Computed values

We ran r²SCAN+rVV10 on the ligand transfer F* + CH3OH → OCH3* + HF, which hands OCH3 to a top Li atom (originally bonded to 5 F) on LiF(100) (lateral cell area of 1.18 nm²) and found that its r(O–Li) for the newly formed bond, product is 2.03 Å.